At the MACE-MPA-0 (machine-learned potential) level, Mg4Zn2S3Se3 (P3m1) (on the lattice of Cd4Zn2S3Se3) shows a lowest q = 0 optical phonon frequency ν$_{opt}$ (minus sign if imaginary) of 32.40 1/cm.

According to rigid-ion Morse (force field), quartz-type germanium oxide (+3% biaxial strain in the (0001) plane, other dimensions held) (remark: doubtful) has a lowest q = 0 optical phonon frequency ν$_{opt}$ (minus sign if imaginary) of 70.39 1/cm.